Computed values

YPtSi (Pnma), geometry optimized at the r²SCAN level, axis convention b < a < c by HSE06 + Boltzmann transport with a constant mean free path (remark: the same calculation in r2SCAN missed its lab check; so anisotropic that a polycrystal's value can lie far from the mean) -> apparent carrier concentration from the magnitude of the mean Hall coefficient at 295 K 2.61 ×10²² cm⁻³, Hall mobility μH at 295 K per nanometer of mean free path 1.42 cm²/(V s)
rock-salt ZrAs, r2SCAN-relaxed structure by PBEsol + Boltzmann transport with a constant mean free path (remark: the same calculation in r2SCAN missed its lab check; the lattice has imaginary phonons at 295 K in one or more functionals) -> apparent carrier concentration from the magnitude of the mean Hall coefficient at 295 K 3.54 ×10²² cm⁻³, Hall mobility μH at 295 K per nanometer of mean free path 1.70 cm²/(V s)
rutile IrO2, r2SCAN-relaxed structure by HSE06 + Boltzmann transport with a constant mean free path (remark: the same calculation in r2SCAN missed its lab check) -> apparent carrier concentration from the magnitude of the mean Hall coefficient at 295 K 7.13 ×10²² cm⁻³, Hall mobility μH at 295 K per nanometer of mean free path 0.720 cm²/(V s)
Ti3B4 (Immm), r2SCAN structure, axes a < b < c by r2SCAN + Boltzmann transport with a constant mean free path (remark: this method missed its lab check; so anisotropic that a polycrystal's value can lie far from the mean) -> apparent carrier concentration from the magnitude of the mean Hall coefficient at 295 K 4.59 ×10²² cm⁻³, Hall mobility μH at 295 K per nanometer of mean free path 0.971 cm²/(V s)
Y4Co3Ga16 (P4/mmm), r2SCAN-relaxed structure by PBEsol + Boltzmann transport with a constant mean free path (remark: the same calculation in r2SCAN missed its lab check; so anisotropic that a polycrystal's value can lie far from the mean) -> apparent carrier concentration from the magnitude of the mean Hall coefficient at 295 K 0.667 ×10²² cm⁻³, Hall mobility μH at 295 K per nanometer of mean free path 2.46 cm²/(V s)
Li7Pb2 (P-3m1), r2SCAN-relaxed structure by HSE06 + Boltzmann transport with a constant mean free path (remark: the same calculation in r2SCAN missed its lab check; so anisotropic that a polycrystal's value can lie far from the mean) -> apparent carrier concentration from the magnitude of the mean Hall coefficient at 295 K 0.667 ×10²² cm⁻³, Hall mobility μH at 295 K per nanometer of mean free path 3.83 cm²/(V s)
AgAuCd2 (Fm-3m), r2SCAN-relaxed structure by HSE06 + Boltzmann transport with a constant mean free path (remark: the same calculation in r2SCAN missed its lab check; the lattice has imaginary phonons at 295 K in one or more functionals) -> apparent carrier concentration from the magnitude of the mean Hall coefficient at 295 K 10.6 ×10²² cm⁻³, Hall mobility μH at 295 K per nanometer of mean free path 0.613 cm²/(V s)
CuSe2 (Pnnm), r²SCAN geometry, c < a < b setting by r2SCAN+SOC + Boltzmann transport with a constant mean free path (remark: the same calculation in r2SCAN missed its lab check) -> apparent carrier concentration from the magnitude of the mean Hall coefficient at 295 K 3.13 ×10²² cm⁻³, Hall mobility μH at 295 K per nanometer of mean free path 1.45 cm²/(V s)